wurtzite AlSb (P6_3mc, hexagonal); DFT-PBE; frequency of the lowest Γ-point optical mode (negative values denote imaginary frequencies): 47.44 cm^-1
SrMnAsBi (I4/mmm, tetragonal); PET-OMat-S (machine-learned potential); frequency of the lowest Γ-point optical mode (negative values denote imaginary frequencies): 35.04 cm^-1
Co2GeSi (P2_1, monoclinic), +2.4% strain along [001], no Poisson relaxation; DFT-PBEsol; frequency of the lowest Γ-point optical mode (negative values denote imaginary frequencies): 112.5 cm^-1
LaBiRu2O6 (R32, rhombohedral); MACE-MPA-0 (machine-learned potential); frequency of the lowest Γ-point optical mode (negative values denote imaginary frequencies): -115.6 cm^-1